crystal, system, theory, remark, "minimum segregation energy over all sites, relative to a substitutional site in bulk Ru (negative if bound) [eV]"
Cu at the (10-13)[1-210] symmetric tilt grain boundary in hcp Ru, one solute atom per 0.67 nm², DFT-PBEsol, the same calculation in r2SCAN missed its lab check, -0.62